Compound, Space group, Functional, Average volume per atom [A^3/atom]
monoclinic Sr3Pt2Sb4, C2/m, r²SCAN+rVV10, 27.4